clean Cu(100), surface Cu atom (bonded to 8 Cu, and to O of the adsorbate; 0.1 Å above the adsorbate-free surface's top heavy atom; one of 4 alike) beside reacted N2O (split into N2 (on Cu) and O (on Cu)), coverage 0.99 per nm² by RPBE ΔSCF on r²SCAN+rVV10 geometries (remark: other products may be lower) => Cu 2p3/2 core-level binding energy (CLBE, Fermi-level reference, aligned to one measured peak) 932.36 eV, XPS chemical shift of Cu 2p3/2 from the substrate component -0.45 eV